| crystal | symmetry | system | functional | remark | result |
|---|---|---|---|---|---|
| t-hafnium oxide | - | -3.6% biaxial strain in the (001) plane, other dimensions held | PBEsol | doubtful | strain-induced change in total energy 62.83 meV atom⁻¹ |
| Pd2AuIn2 | P3m1, trigonal | - | PET-OMat-S (machine-learned potential) | - | average volume per atom 20 Å^3/atom |